Q: What does r2SCAN+U give for copper indium vanadium oxide (CuInVO₅) in P2₁/c, no. 14?
A: The site magnetic moment (max.) is 0.72 Bohr magnetons, the net magnetization is 0.00 T and the energy by which FM order is favored over the best competing order is -1 meV per magnetic atom.

Task: estimate the r2SCAN+U result for Li2FeInO4 in I-4m2.
Answer: site magnetic moment (max.) 3.96 Bohr magnetons, net magnetization 0.00 T and energy by which FM order is favored over the best competing order -174 meV per magnetic atom